Computed values

compound	space group	functional	mean atomic volume [Å³ per atom]
ZrTiGe	P4/nmm	GGA-PBEsol	17.6
BiGaRbH	No. 156	r²SCAN	27.8